Relaxed structures from a DFT study of interstitial O near the interface of amorphous Al2O3 on amorphous In3GaZn2O8

They can include metastable forms and reference structures, such as a clean host or a free molecule. Learned potentials proposed many of the starting structures, and made any amorphous part.

A periodic cell (Al52Ga10In30O159Zn20), relaxed in r2SCAN:
271
Lattice="11 0 0 0 11 0 0 0 26.1985" pbc="T T T"
O 7.54 9.482 0.247
O 0.322 10.064 0.207
In 8.245 3.526 0.391
In 2.552 3.751 0.648
O 5.543 7.173 0.636
Zn 6.932 0.245 0.811
Zn 3.589 0.339 0.766
O 9.217 5.19 1.02
Ga 5.73 5.279 1.057
In 3.462 7.457 1.109
In 9.392 9.103 1.08
O 5.964 3.195 1.156
O 1.306 7.732 1.16
O 3.85 5.223 1.422
In 0.085 6.026 1.417
Zn 0.044 2.418 1.625
O 9.176 2.244 1.711
O 3.267 9.677 1.74
O 3.286 2.033 1.912
Zn 1.331 9.712 1.959
O 1.032 3.982 2.266
O 5.851 0.109 2.432
O 9.443 7.495 2.417
O 0.859 0.79 2.565
O 8.855 10.515 2.579
Zn 8.457 5.728 2.729
In 5.33 2.119 2.797
O 6.521 5.635 2.767
O 3.929 7.265 3.171
Zn 4.128 5.188 3.426
Ga 10.326 0.091 3.515
Ga 2.338 1.536 3.473
Zn 8.866 2.727 3.536
O 0.569 6.51 3.62
O 0.248 9.439 3.642
In 4.283 9.454 3.571
O 7.159 1.966 3.945
O 9.44 4.502 4.022
Ga 10.195 7.735 4.128
O 4.71 3.523 4.21
O 6.152 8.922 4.216
In 7.268 10.697 4.152
O 3.55 0.369 4.277
In 0.648 4.435 4.317
Zn 2.31 7.122 4.3
O 10.038 1.5 4.612
In 6.421 6.887 4.584
O 2.657 5.287 4.828
O 1.768 2.575 4.885
O 8.544 7.128 5.023
O 2.951 8.715 5.232
Zn 1.184 9.489 5.385
In 6.317 2.874 5.636
O 8.845 10.156 5.584
O 6.856 4.99 5.689
O 10.852 8.095 5.91
Zn 4.317 0.491 6.048
O 6.35 0.484 5.991
In 8.963 4.986 6.073
In 3.145 3.885 6.194
O 0.114 4.839 6.312
O 5.161 6.924 6.28
In 9.16 1.037 6.483
Zn 1.179 1.588 6.524
O 4.515 2.365 6.611
O 8.136 2.946 6.758
In 8.883 8.404 6.861
O 1.19 10.655 6.872
Zn 0.393 6.562 7.074
In 3.889 8.248 7.133
Zn 5.871 5.473 7.327
O 10.618 1.973 7.528
O 4.304 10.293 7.614
O 2.122 2.839 7.737
O 9.369 6.42 7.668
O 1.789 7.754 7.879
O 7.171 8.729 8.009
In 6.438 10.747 8.007
O 4.176 4.708 8.072
Ga 0.932 9.464 8.222
O 8.364 0.544 8.396
In 4 2.531 8.695
O 10.178 9.149 8.802
O 5.956 1.702 8.913
In 7.792 2.766 8.865
O 6.836 4.812 8.922
In 0.376 3.017 9.105
O 4.38 8.023 9.246
Zn 8.645 5.589 9.266
O 9.448 3.845 9.732
Zn 2.278 7.499 9.826
O 1.81 9.644 9.847
In 6.564 8.152 9.938
In 3.949 10.102 9.863
O 3.246 1.07 9.987
In 4.815 5.194 10.047
In 9.274 0.065 10.183
O 6.073 10.202 10.212
O 10.85 1.347 10.406
O 1.813 3.737 10.404
O 8.506 7.189 10.427
Ga 10.158 8.045 10.351
O 0.529 6.898 10.632
Zn 1.49 0.431 10.667
O 4.63 3.235 10.707
Zn 5.962 1.625 10.913
O 7.963 1.666 10.894
O 3.201 6.301 11.051
O 6.021 6.461 11.165
O 9.859 9.509 11.532
Ga 2.997 2.746 11.555
In 9.251 2.924 11.9
In 1.422 5.307 11.86
O 3.741 9.51 11.989
Zn 7.886 6.372 12.163
O 2.114 1.284 12.317
In 4.491 7.451 12.299
O 10.82 4.031 12.491
O 5.308 1.195 12.665
O 7.995 4.531 12.674
O 6.271 8.54 12.659
Zn 5.543 10.313 12.713
O 2.92 4.091 12.818
O 10.042 1.39 13.335
Ga 9.938 8.954 13.311
O 8.725 7.549 13.508
Ga 0.861 1.44 13.614
In 2.474 9.476 13.635
O 0.637 8.384 13.748
O 0.951 5.674 14.037
O 3.403 7.545 13.998
Ga 5.912 1.953 14.197
O 5.638 3.81 14.238
Al 0.012 4.228 14.216
Al 7.416 4.161 14.283
O 7.723 2.377 14.425
Zn 3.804 4.405 14.39
In 7.161 8.521 14.566
O 6.346 10.459 14.636
O 1.337 10.95 14.581
O 1.047 2.898 14.713
O 9.39 9.891 14.839
Al 0.771 7.098 14.969
In 9.168 1.055 15.255
O 9.613 4.453 15.304
O 7.308 5.646 15.347
O 3.098 9.398 15.71
Al 3.653 7.65 15.839
O 5.292 1.545 15.946
O 4.05 5.78 15.857
O 10.236 7.238 15.893
O 5.643 7.672 15.908
Al 8.952 5.997 16.038
O 1.945 6.912 16.241
Al 6.143 0.009 16.277
O 3.069 3.533 16.275
Al 5.763 5.862 16.34
Al 9.774 8.942 16.334
Al 1.855 10.528 16.269
Al 1.326 2.632 16.478
O 10.533 2.038 16.633
O 8.099 8.343 16.625
Al 2.421 5.213 16.688
O 7.834 0.241 16.804
O 2.164 1.142 16.862
Al 4.594 2.865 16.95
O 0.305 9.73 16.923
O 0.73 4.332 17.011
O 8.248 2.709 17.217
Al 9.9 3.671 17.177
O 5.744 4.218 17.155
O 5.492 9.803 17.37
Al 6.535 8.255 17.499
O 8.828 5.157 17.63
O 3.876 7.752 17.865
O 6.564 6.421 17.982
Al 7.148 4.614 18.196
O 2.604 10.259 18.22
Al 7.877 1.137 18.337
O 2.588 5.311 18.446
Al 4.096 9.404 18.358
O 4.242 2.061 18.455
O 7.486 2.874 18.508
Al 2.573 1.153 18.704
Al 0.843 9.639 18.661
O 1.45 2.591 18.776
Al 2.712 6.977 18.942
O 10.164 3.495 19.056
Al 1.131 4.385 19.055
O 1.329 8.017 19.143
O 6.427 0.507 19.169
O 10.152 9.114 19.244
O 9.32 0.868 19.32
O 6.814 8.562 19.257
O 0.05 5.766 19.403
O 0.79 0.234 19.526
Al 10.866 1.875 19.457
Al 7.203 6.861 19.767
O 7.433 4.902 19.943
Al 9.425 5.057 19.861
Al 10.668 7.457 19.88
Al 5.099 1.573 19.96
O 8.937 6.853 19.999
O 4.509 9.392 20.157
Al 9.461 10.357 20.249
Al 6.359 10.009 20.312
O 3.353 0.927 20.391
O 3.391 6.825 20.561
O 1.817 4.337 20.888
O 5.886 6.476 20.93
O 5.904 2.89 20.96
O 7.962 10.228 21.078
O 0.407 1.934 21.224
Al 6.101 4.704 21.345
Al 4.775 7.827 21.321
Al 0.93 0.224 21.425
O 5.558 0.424 21.407
O 2.066 9.866 21.542
Al 3.778 10.545 21.48
O 9.809 4.657 21.57
Al 2.909 5.527 21.645
O 0.139 7.458 21.597
O 10.401 10.419 21.717
O 6.126 8.855 21.992
Al 1.33 3.115 22.065
O 4.329 4.608 22.215
Al 6.481 1.745 22.3
Al 1.674 8.18 22.387
Al 0.071 5.778 22.484
O 3.578 8.287 22.612
O 8.147 2.315 22.687
Al 7.534 9.613 22.672
O 7.154 4.879 22.845
O 1.843 6.316 22.807
O 2.721 2.434 22.998
Al 8.806 4.13 22.953
O 0.581 4.055 23.312
O 3.952 10.94 23.297
O 0.973 0.444 23.422
Al 10.431 10.027 23.419
Al 4.101 3.422 23.515
O 8.956 8.921 23.472
O 7.015 0.109 23.593
O 5.555 2.42 23.69
O 9.762 5.907 23.718
Al 2.609 0.875 23.873
O 0.715 8.824 23.858
O 4.959 6.44 24.115
Al 4.098 7.909 24.233
Al 8.495 1.502 24.254
Al 6.513 5.772 24.251
Al 9.206 7.393 24.407
Al 5.382 10.811 24.35
O 9.799 0.333 24.567
O 9.309 3.383 24.599
O 7.512 7.13 24.848
O 5.338 9.108 24.831
Al 0.043 3.844 24.955
O 3.968 3.395 25.3
Al 0.494 0.608 25.364
O 2.77 8.045 25.361
O 2.314 0.612 25.551
Al 5.651 2.596 25.598
O 6.56 4.616 25.591
Al 0.977 8.408 25.622
O 7.428 1.796 25.658
O 5.156 0.772 25.832
O 10.226 7.759 25.794
Al 6.506 8.222 25.837
O 0.428 2.331 25.861
O 0.988 4.952 25.959

A periodic cell (Al52Ga10In30O159Zn20), relaxed in r2SCAN:
271
Lattice="11 0 0 0 11 0 0 0 26.1985" pbc="T T T"
O 0.334 10.068 0.214
O 7.535 9.471 0.254
In 8.234 3.516 0.401
In 2.549 3.745 0.647
O 5.54 7.157 0.629
Zn 6.931 0.234 0.82
Zn 3.595 0.338 0.785
O 9.223 5.181 1.011
Ga 5.727 5.267 1.052
In 3.466 7.453 1.108
In 9.392 9.11 1.09
O 5.971 3.19 1.157
O 1.315 7.731 1.167
O 3.849 5.216 1.42
In 0.087 6.029 1.429
Zn 0.042 2.424 1.628
O 9.175 2.241 1.714
O 3.273 9.671 1.742
O 3.292 2.04 1.915
Zn 1.339 9.717 1.96
O 1.035 3.978 2.276
O 5.845 0.114 2.435
O 9.442 7.492 2.418
O 0.861 0.792 2.558
O 8.852 10.527 2.57
Zn 8.456 5.73 2.716
In 5.329 2.124 2.803
O 6.524 5.63 2.76
O 3.937 7.261 3.168
Zn 4.127 5.193 3.42
Ga 10.326 0.097 3.507
Ga 2.334 1.545 3.469
Zn 8.868 2.741 3.535
O 0.57 6.513 3.622
O 0.243 9.443 3.632
In 4.287 9.457 3.573
O 7.164 1.977 3.938
O 9.444 4.515 4.017
Ga 10.195 7.737 4.127
In 7.266 10.701 4.142
O 4.713 3.534 4.21
O 6.16 8.919 4.199
O 3.538 0.371 4.27
In 0.651 4.436 4.323
Zn 2.313 7.127 4.294
O 10.055 1.516 4.597
In 6.419 6.887 4.579
O 2.657 5.296 4.825
O 1.776 2.584 4.884
O 8.544 7.135 5.021
O 2.956 8.718 5.223
Zn 1.19 9.494 5.368
In 6.322 2.878 5.634
O 8.852 10.168 5.559
O 6.855 4.998 5.689
O 10.857 8.106 5.903
Zn 4.291 0.508 6.043
O 6.324 0.486 5.953
In 8.964 5.008 6.063
In 3.164 3.902 6.186
O 0.114 4.843 6.317
O 5.163 6.938 6.279
In 9.184 1.05 6.46
Zn 1.2 1.589 6.516
O 4.518 2.379 6.607
O 8.158 2.955 6.732
In 8.887 8.421 6.848
O 1.226 10.658 6.855
Zn 0.399 6.574 7.069
In 3.894 8.266 7.131
Zn 5.874 5.489 7.329
O 10.645 1.93 7.546
O 4.292 10.309 7.606
O 2.135 2.857 7.718
O 9.38 6.445 7.653
O 1.8 7.766 7.872
O 7.168 8.734 7.987
In 6.431 10.752 7.957
O 4.19 4.729 8.084
Ga 0.958 9.481 8.213
O 8.361 0.532 8.341
In 4.005 2.564 8.699
O 5.967 1.724 8.842
In 7.807 2.78 8.834
O 10.196 9.179 8.79
O 6.858 4.824 8.915
In 0.413 3.041 9.079
Zn 8.661 5.612 9.249
O 4.372 8.061 9.259
O 9.482 3.865 9.669
Zn 2.312 7.497 9.812
O 1.811 9.669 9.849
In 6.577 8.198 9.931
In 3.946 10.128 9.875
O 3.245 1.097 9.993
In 9.319 0.062 10.104
In 4.87 5.185 10.071
O 6.074 10.255 10.153
Ga 10.191 8.062 10.341
O 10.856 1.385 10.404
O 1.874 3.746 10.372
O 8.53 7.223 10.392
O 0.558 6.906 10.606
Zn 1.488 0.448 10.682
O 4.662 3.232 10.705
Zn 6.01 1.481 10.801
O 8.002 1.654 10.816
O 3.235 6.303 11.059
O 6.045 6.513 11.15
Ga 3.026 2.738 11.546
O 9.88 9.532 11.505
In 9.31 2.921 11.788
In 1.46 5.304 11.836
O 3.735 9.558 12.021
Zn 7.917 6.364 12.102
O 2.104 1.301 12.331
In 4.495 7.499 12.285
O 10.901 3.984 12.405
O 8.04 4.511 12.537
O 5.352 1.215 12.563
O 6.247 8.601 12.659
O 2.915 4.058 12.849
Zn 5.508 10.359 12.874
O 10.011 1.43 13.316
Ga 9.912 8.985 13.289
O 8.707 7.566 13.457
Ga 0.841 1.46 13.621
O 0.617 8.397 13.719
In 2.451 9.484 13.653
Ga 5.859 2.241 13.951
O 5.728 4.079 14.03
O 0.906 5.68 14.004
O 3.407 7.537 13.999
Al 10.961 4.231 14.13
Al 7.587 4.266 14.231
Zn 3.865 4.595 14.319
O 7.624 2.447 14.494
In 7.119 8.436 14.564
O 1.31 10.966 14.591
O 6.369 10.416 14.712
O 0.919 2.901 14.756
O 9.394 9.933 14.808
Al 0.726 7.107 14.934
O 9.428 4.529 14.967
In 9.117 1.105 15.208
O 7.283 5.739 15.332
O 4.64 1.777 15.354
O 3.049 9.392 15.73
O 4.015 5.762 15.891
O 10.185 7.274 15.85
Al 3.618 7.64 15.853
O 5.593 7.661 15.936
Al 8.97 5.972 15.95
O 1.892 6.905 16.212
Al 9.731 8.989 16.31
Al 1.806 10.539 16.286
O 2.909 3.564 16.382
Al 5.748 5.842 16.36
Al 6.325 10.897 16.364
O 5.621 1.525 16.459
Al 1.2 2.669 16.523
O 8.045 8.453 16.617
O 10.356 2.08 16.689
Al 2.317 5.22 16.713
O 7.98 0.286 16.87
O 2.01 1.155 16.919
O 0.263 9.73 16.949
Al 4.454 2.887 16.983
O 0.568 4.338 17.076
O 5.703 4.182 17.17
Al 9.754 3.579 17.432
O 5.512 9.775 17.426
O 8.845 5.148 17.511
Al 6.518 8.215 17.511
O 8.005 2.869 17.838
O 3.82 7.748 17.869
O 6.583 6.388 17.967
Al 7.223 4.443 18.1
O 2.574 10.266 18.232
Al 7.912 1.222 18.378
Al 4.066 9.401 18.351
O 4.112 2.112 18.523
O 2.495 5.335 18.466
Al 2.491 1.155 18.749
Al 0.804 9.635 18.686
O 1.373 2.597 18.848
Al 2.675 6.984 18.971
Al 1.067 4.395 19.099
O 6.431 0.611 19.157
O 10.137 3.503 19.224
O 1.291 8.017 19.184
O 6.802 8.528 19.268
O 10.117 9.109 19.294
O 9.299 0.909 19.429
O 10.991 5.768 19.469
O 0.761 0.225 19.58
Al 10.847 1.875 19.585
Al 7.175 6.8 19.709
O 7.455 4.756 19.865
Al 10.623 7.454 19.93
Al 5.029 1.568 19.976
Al 9.392 5.05 19.987
O 8.882 6.819 20.064
O 4.501 9.373 20.147
Al 6.346 10.002 20.29
Al 9.447 10.365 20.292
O 3.307 0.889 20.435
O 3.393 6.804 20.568
O 1.796 4.337 20.921
O 5.887 6.403 20.886
O 5.88 2.85 20.976
O 7.932 10.222 21.083
O 0.402 1.914 21.316
Al 6.09 4.65 21.328
Al 4.792 7.785 21.31
O 5.536 0.381 21.39
Al 0.924 0.201 21.485
Al 3.759 10.488 21.499
O 0.112 7.44 21.644
O 2.039 9.829 21.565
O 9.795 4.647 21.663
Al 2.906 5.516 21.66
O 10.379 10.416 21.765
O 6.128 8.799 21.988
Al 1.344 3.112 22.108
O 4.323 4.586 22.216
Al 6.467 1.69 22.305
Al 1.662 8.165 22.406
Al 0.077 5.767 22.55
O 3.591 8.289 22.597
O 8.131 2.281 22.696
Al 7.518 9.578 22.67
O 7.143 4.853 22.835
O 1.856 6.321 22.827
O 2.731 2.418 23.018
Al 8.768 4.068 22.982
O 3.949 10.918 23.311
O 0.615 4.062 23.352
O 0.986 0.418 23.46
Al 4.108 3.408 23.524
O 8.938 8.902 23.492
Al 10.412 10 23.457
O 6.998 0.085 23.585
O 5.552 2.391 23.695
O 9.803 5.893 23.811
Al 2.621 0.866 23.898
O 0.704 8.806 23.878
O 4.956 6.429 24.093
Al 6.507 5.759 24.241
Al 4.099 7.901 24.223
Al 8.491 1.478 24.268
Al 9.205 7.381 24.442
Al 5.377 10.794 24.364
O 9.795 0.319 24.59
O 9.301 3.355 24.606
O 5.341 9.091 24.832
O 7.507 7.11 24.853
Al 0.026 3.867 24.977
O 3.977 3.39 25.306
Al 0.5 0.613 25.375
O 2.775 8.043 25.358
O 2.321 0.634 25.578
Al 5.652 2.582 25.601
O 6.557 4.599 25.579
Al 0.981 8.406 25.638
O 7.424 1.778 25.666
O 5.156 0.76 25.84
O 10.222 7.773 25.823
Al 6.508 8.208 25.84
O 0.423 2.341 25.866
O 0.99 4.961 25.979

A periodic cell (Al52Ga10In30O159Zn20, charge +1, net moment 1 μB), relaxed in r2SCAN:
271
Lattice="11 0 0 0 11 0 0 0 26.1985" pbc="T T T"
O 7.551 9.468 0.239
O 0.336 10.059 0.204
In 8.235 3.525 0.403
In 2.564 3.739 0.636
O 5.533 7.146 0.571
Zn 6.961 0.233 0.815
Zn 3.613 0.334 0.776
O 9.228 5.184 1
Ga 5.734 5.271 1.03
O 6.005 3.199 1.142
In 3.471 7.449 1.099
In 9.408 9.102 1.068
O 1.324 7.731 1.153
O 3.861 5.209 1.416
In 0.094 6.029 1.407
Zn 0.051 2.425 1.62
O 9.185 2.237 1.706
O 3.28 9.668 1.733
O 3.307 2.033 1.911
Zn 1.344 9.712 1.951
O 1.046 3.977 2.261
O 5.858 0.111 2.428
O 9.452 7.488 2.398
O 0.869 0.794 2.557
O 8.854 10.517 2.563
O 6.526 5.641 2.742
Zn 8.46 5.73 2.708
In 5.349 2.125 2.781
O 3.951 7.256 3.16
Zn 4.131 5.175 3.416
Ga 10.328 0.099 3.495
Ga 2.348 1.539 3.466
Zn 8.876 2.722 3.532
O 0.574 6.505 3.607
O 0.242 9.44 3.618
In 4.289 9.454 3.564
O 7.168 1.963 3.943
O 9.442 4.503 4.004
Ga 10.199 7.731 4.107
In 7.267 10.699 4.146
O 4.712 3.51 4.206
O 6.152 8.926 4.225
O 3.542 0.36 4.28
In 0.65 4.432 4.307
Zn 2.317 7.112 4.272
O 10.043 1.496 4.613
In 6.412 6.883 4.565
O 2.661 5.282 4.822
O 1.774 2.574 4.882
O 8.541 7.124 4.999
O 2.945 8.707 5.21
Zn 1.183 9.493 5.35
In 6.312 2.869 5.628
O 8.835 10.165 5.577
O 6.849 4.984 5.684
O 10.852 8.095 5.887
Zn 4.306 0.504 6.045
O 6.342 0.503 5.998
In 8.956 4.992 6.045
In 3.138 3.878 6.188
O 0.106 4.83 6.304
O 5.154 6.909 6.263
In 9.147 1.037 6.482
Zn 1.168 1.584 6.506
O 4.514 2.373 6.635
O 8.126 2.947 6.765
In 8.877 8.408 6.826
O 1.211 10.652 6.843
Zn 0.388 6.559 7.048
In 3.866 8.228 7.098
Zn 5.848 5.454 7.315
O 10.615 1.944 7.531
O 9.35 6.423 7.641
O 4.299 10.285 7.611
O 2.109 2.84 7.738
O 1.775 7.746 7.869
O 7.145 8.763 7.945
In 6.417 10.779 8.013
O 4.152 4.714 8.088
Ga 0.908 9.458 8.178
O 8.341 0.557 8.417
In 3.976 2.55 8.717
O 10.151 9.131 8.728
In 7.769 2.764 8.858
O 6.796 4.829 8.945
O 5.922 1.711 8.977
In 0.373 3.028 9.081
Zn 8.629 5.579 9.224
O 4.352 7.971 9.199
O 9.438 3.851 9.712
Zn 2.245 7.489 9.826
In 6.532 8.093 9.807
O 1.764 9.659 9.813
In 3.885 10.095 9.792
O 3.221 1.084 10.014
In 4.767 5.259 10.05
In 9.247 0.081 10.213
O 6.017 10.113 10.245
Ga 10.119 8.027 10.266
O 10.822 1.371 10.402
O 1.764 3.776 10.426
O 8.466 7.172 10.376
O 0.493 6.892 10.61
Zn 1.456 0.434 10.672
O 4.563 3.304 10.76
O 7.937 1.701 10.91
Zn 5.953 1.862 10.988
O 3.179 6.325 11.104
O 5.994 6.538 11.193
O 9.817 9.457 11.475
Ga 2.912 2.77 11.571
In 9.277 2.982 11.833
In 1.393 5.355 11.909
O 3.685 9.499 11.919
Zn 7.85 6.337 12.122
O 2.043 1.303 12.337
In 4.501 7.502 12.34
Zn 5.553 10.361 12.311
O 10.808 4.074 12.543
O 7.952 4.495 12.642
O 5.359 1.178 12.687
O 6.191 8.692 12.845
O 2.786 4.033 12.92
O 9.994 1.399 13.241
Ga 9.935 8.756 13.217
O 8.646 7.448 13.487
Ga 0.792 1.418 13.646
In 2.466 9.47 13.614
O 0.665 8.328 13.66
O 3.393 7.534 14.012
O 0.968 5.696 14.12
Ga 5.85 1.971 14.243
O 5.6 3.835 14.184
Al 7.382 4.203 14.277
Al 10.97 4.295 14.263
Zn 3.81 4.491 14.376
O 7.645 2.438 14.535
In 7.2 8.672 14.615
O 9.341 9.763 14.634
O 1.303 10.928 14.57
O 0.896 2.863 14.835
In 8.883 0.822 14.907
Al 0.742 7.159 15.021
O 6.775 10.781 15.026
O 9.585 4.588 15.31
O 7.27 5.631 15.383
O 3.153 9.447 15.678
Al 3.673 7.672 15.845
O 5.019 1.571 15.887
O 4.054 5.765 15.895
O 10.217 7.41 15.887
O 5.617 7.684 15.897
Al 8.904 6.207 16.035
Al 1.861 10.523 16.249
O 3.019 3.563 16.337
O 1.96 6.969 16.255
Al 5.763 5.835 16.396
Al 9.693 9.245 16.387
Al 5.865 0.136 16.47
O 10.547 2.189 16.473
Al 1.388 2.685 16.634
O 8.069 8.322 16.598
Al 2.4 5.271 16.702
O 9 10.979 16.848
O 2.135 1.122 16.886
O 0.398 9.698 16.92
Al 4.514 2.871 17.021
O 0.723 4.41 17.02
Al 9.894 3.836 17.091
O 5.78 4.112 17.207
O 5.42 9.758 17.406
O 8.284 2.903 17.468
Al 6.493 8.226 17.469
O 8.894 5.304 17.611
O 6.708 0.871 17.935
Al 8.476 1.233 17.939
O 6.553 6.401 17.945
O 3.856 7.718 17.891
Al 7.353 4.356 18.031
O 2.627 10.248 18.27
Al 4.072 9.342 18.435
O 4.17 2.026 18.519
O 2.572 5.318 18.465
Al 2.514 1.085 18.743
O 1.454 2.606 18.723
Al 0.849 9.636 18.663
Al 2.692 6.969 18.986
O 10.247 3.549 19.051
Al 1.099 4.421 19.061
O 1.326 8.03 19.208
O 6.799 8.52 19.226
O 6.228 0.483 19.263
O 10.142 9.155 19.264
O 9.344 1 19.433
O 0.054 5.808 19.449
O 0.802 0.27 19.518
Al 10.912 1.946 19.553
Al 7.185 6.775 19.642
O 7.494 4.664 19.797
Al 9.43 5.057 19.858
Al 10.626 7.482 19.907
O 8.89 6.818 20.015
Al 4.928 1.576 20.083
O 4.501 9.3 20.202
Al 9.452 10.413 20.262
Al 6.338 9.851 20.369
O 3.263 0.871 20.495
O 3.419 6.78 20.584
O 5.927 6.358 20.841
O 1.825 4.313 20.886
O 5.882 2.811 20.994
O 7.943 10.219 21.058
O 0.447 1.945 21.265
Al 6.133 4.612 21.291
Al 0.956 0.226 21.44
O 5.549 0.336 21.369
Al 4.819 7.706 21.355
O 2.006 9.804 21.527
Al 3.734 10.397 21.536
O 9.821 4.64 21.565
Al 2.919 5.488 21.649
O 0.085 7.463 21.63
O 10.39 10.473 21.728
O 6.192 8.744 21.968
Al 1.363 3.125 22.102
O 4.341 4.565 22.2
Al 6.518 1.644 22.318
Al 1.647 8.164 22.379
Al 0.063 5.775 22.478
O 3.606 8.351 22.581
O 8.168 2.291 22.684
Al 7.558 9.582 22.668
O 7.165 4.847 22.801
O 1.849 6.324 22.779
Al 8.816 4.119 22.939
O 2.74 2.436 23.025
O 0.601 4.075 23.322
O 3.958 10.927 23.307
O 1.007 0.432 23.421
Al 10.448 10.035 23.422
O 6.986 0.077 23.542
Al 4.14 3.397 23.513
O 8.979 8.923 23.478
O 5.57 2.364 23.686
O 9.759 5.883 23.722
Al 2.631 0.877 23.888
O 0.723 8.823 23.86
O 4.995 6.482 23.957
Al 6.523 5.77 24.195
Al 4.111 7.928 24.207
Al 8.583 1.572 24.273
Al 9.221 7.382 24.402
Al 5.39 10.812 24.36
O 9.829 0.344 24.574
O 9.33 3.369 24.59
O 7.52 7.122 24.819
O 5.351 9.107 24.822
Al 0.057 3.859 24.962
O 4 3.391 25.297
O 2.785 8.023 25.341
Al 0.518 0.608 25.375
O 6.551 4.614 25.544
O 2.334 0.616 25.565
O 7.455 1.788 25.643
Al 5.679 2.583 25.584
Al 0.992 8.398 25.616
O 5.181 0.767 25.845
O 10.242 7.745 25.79
Al 6.523 8.213 25.815
O 0.451 2.34 25.856
O 1.008 4.962 25.96
